Compound & Symmetry & System & Theory & Remark & Result \\
\hline
GeSi$_2$ & I$\bar{4}$m2, #119 & uniaxial [001] strain of -2.4% & PET-OMAD-S (machine-learned potential) & - & energy relative to the unstrained cell 3.277 meV/atom; uniaxial stress, positive in tension -2.035 GPa \\
Ba2GaAl & R3m & +4.5% biaxial strain in the (0001) plane, other dimensions held & HSE06 & - & energy relative to the unstrained cell 32.85 meV/atom; mean in-plane stress, positive in tension 2.561 GPa \\
indium manganese zinc fluoride (In$_2$MnZnF$_6$) & Fm$\bar{3}$m, #225 & biaxial ε$_∥$ = -1%, (110) plane & MACE-MPA-0 (machine-learned potential) & - & energy relative to the unstrained cell 1.054 meV/atom; mean in-plane stress, positive in tension -1.104 GPa \\
Ga2TaAsO8 & Cmmm & -1.2% biaxial strain in the (010) plane & LDA & - & energy relative to the unstrained cell 6.275 meV/atom; mean in-plane stress, positive in tension -7.967 GPa \\
yttrium scandium indium nitride (YScIn$_2$N$_4$) & P4/mmm, #123 & biaxial ε$_∥$ = +1.2%, (001) plane & r2SCAN & - & energy relative to the unstrained cell 3.804 meV/atom; mean in-plane stress, positive in tension 3.812 GPa \\
O1-NiO2 & P-3m1 & +3% shear strain between [11-20] and [0001] & rVV10 & doubtful: it relaxed to a cell whose proportions differ from the given one's by over 8% & energy relative to the unstrained cell 0.335 meV/atom; shear stress 0.358 GPa \\
calcium tin telluride (CaSnTe$_2$) & P4/mmm, #123 & biaxial ε$_∥$ = -1.5%, (001) plane & r2SCAN & - & energy relative to the unstrained cell 5.615 meV/atom; mean in-plane stress, positive in tension -1.886 GPa \\
Mg3BN3 & P63/mmc & +0.75% biaxial strain in the (0001) plane & PBEsol & - & energy relative to the unstrained cell 0.862 meV/atom; mean in-plane stress, positive in tension 1.587 GPa \\
ScInAl2N4 & C2/m & +1% biaxial strain in the (001) plane & MACE-MPA-0 (machine-learned potential) & - & energy relative to the unstrained cell 2.430 meV/atom; mean in-plane stress, positive in tension 3.698 GPa \\
TeS & P1, #1 & biaxial ε$_∥$ = -1%, (001) plane & PBEsol & - & energy relative to the unstrained cell 0.434 meV/atom; mean in-plane stress, positive in tension -0.287 GPa \\
gallium aluminum nitride (GaAl$_4$N$_5$) & I4/m, #87 & uniaxial [001] strain of +1% & PBEsol & - & energy relative to the unstrained cell 0.814 meV/atom; uniaxial stress, positive in tension 3.116 GPa \\
Ti3Pd5 & P4/mmm & -0.8% biaxial strain in the (110) plane & MEAM (force field) & - & energy relative to the unstrained cell 1.997 meV/atom; mean in-plane stress, positive in tension -2.680 GPa \\
Ta-Ni-Ga compound TaNiGa & F$\bar{4}$3m, #216 & biaxial ε$_∥$ = +1%, (001) plane & r2SCAN & - & energy relative to the unstrained cell 3.131 meV/atom; mean in-plane stress, positive in tension 3.213 GPa \\
wurtzite CdS & - & uniaxial [1$\bar{1}$00] strain of -1% & r2SCAN & - & energy relative to the unstrained cell 0.454 meV/atom; uniaxial stress, positive in tension -0.466 GPa \\
Ta-Pt-Ga compound TaPtGa & F$\bar{4}$3m, #216 & [110] axis strained by +2%, remaining dimensions unchanged & r2SCAN & - & energy relative to the unstrained cell 6.800 meV/atom; uniaxial stress, positive in tension 6.015 GPa \\
Sn2PtS3Se3 & P3m1 & +1.2% uniaxial strain along [0001] & LDA & doubtful: it relaxed to a cell whose proportions differ from the given one's by over 8% & energy relative to the unstrained cell 0.307 meV/atom; uniaxial stress, positive in tension 0.362 GPa \\
Sn$_5$GeSi$_3$C$_3$ & Cm, #8 & biaxial ε$_∥$ = -1%, (010) plane & HSE06 & - & energy relative to the unstrained cell 2.650 meV/atom; mean in-plane stress, positive in tension -2.142 GPa \\
scandium silver oxide (ScAgO$_2$) & P6$_3$/mmc, #194 & biaxial ε$_∥$ = +0.5%, (0001) plane & PET-OMAD-S (machine-learned potential) & - & energy relative to the unstrained cell 0.483 meV/atom; mean in-plane stress, positive in tension 1.133 GPa \\
GaBNAs & P$\bar{6}$m2, #187 & biaxially strained by +1% in the (0001) plane, cell otherwise fixed & LDA & - & energy relative to the unstrained cell 5.074 meV/atom; mean in-plane stress, positive in tension 5.114 GPa \\
spinel Mg$_2$GeO$_4$ & - & uniaxial [001] strain of +1.5% & PET-OMAD-S (machine-learned potential) & - & energy relative to the unstrained cell 1.506 meV/atom; uniaxial stress, positive in tension 3.195 GPa \\
MgZnSSe & P$\bar{4}$m2, #115 & biaxial ε$_∥$ = +1%, (001) plane & PBEsol & - & energy relative to the unstrained cell 0.874 meV/atom; mean in-plane stress, positive in tension 0.616 GPa \\
SnGe$_3$S$_2$Se$_2$ & R3m, #160 & biaxial ε$_∥$ = -1%, (0001) plane & r2SCAN & doubtful: it relaxed to a cell whose proportions differ from the given one's by over 8% & energy relative to the unstrained cell 0.732 meV/atom; mean in-plane stress, positive in tension -0.453 GPa \\
Cs3K2AgSb2 & R-3m & -1.5% biaxial strain in the (0001) plane & r2SCAN+SOC & - & energy relative to the unstrained cell 2.368 meV/atom; mean in-plane stress, positive in tension -0.626 GPa \\
α-SnS & Pnma & -1.5% biaxial strain in the (001) plane & LDA & - & energy relative to the unstrained cell 2.033 meV/atom; mean in-plane stress, positive in tension -0.958 GPa \\
GaGeP & P3m1, #156 & [0001], [11$\bar{2}$0] shear strain component = +3% & MS-PBEl & - & energy relative to the unstrained cell 2.137 meV/atom; shear stress 1.474 GPa \\
hafnium sulfide (Hf$_2$S) & P6$_3$/mmc, #194 & biaxial ε$_∥$ = +1.2%, (10$\bar{1}$0) plane & LDA & - & energy relative to the unstrained cell 4.370 meV/atom; mean in-plane stress, positive in tension 3.154 GPa \\
Sr2TaNO3 & Cmcm & -2.4% biaxial strain in the (010) plane & MACE-MPA-0 (machine-learned potential) & - & energy relative to the unstrained cell 12.65 meV/atom; mean in-plane stress, positive in tension -5.794 GPa \\
RbCl$_2$F & P4/mmm, #123 & uniaxial [100] strain of +1% & LDA & - & energy relative to the unstrained cell 0.078 meV/atom; uniaxial stress, positive in tension 0.260 GPa \\
GaAl$_4$P$_2$As$_3$ & I$\bar{4}$m2, #119 & uniaxial [110] strain of +0.75% & rev-vdW-DF2 & - & energy relative to the unstrained cell 0.299 meV/atom; uniaxial stress, positive in tension 0.589 GPa \\
Cu₂ScAlSe₄ & I4̄2m, no. 121 & ε_biax = +1.5% in the (001) plane, all other strains zero & PET-MAD-S 1.6 (machine-learned potential) & - & energy relative to the unstrained cell 4.535 meV/atom; mean in-plane stress, positive in tension 2.056 GPa \\
Be$_3$MgSeTe$_3$ & R3m, #160 & uniaxial [0001] strain of -2.4% & r2SCAN+rVV10+SOC & - & energy relative to the unstrained cell 5.004 meV/atom; uniaxial stress, positive in tension -2.841 GPa \\
half-Heusler TiIrAs & - & biaxially strained by +1% in the (001) plane, cell otherwise fixed & PET-OMAD-S+D3(BJ) (machine-learned potential) & - & energy relative to the unstrained cell 4.746 meV/atom; mean in-plane stress, positive in tension 4.355 GPa \\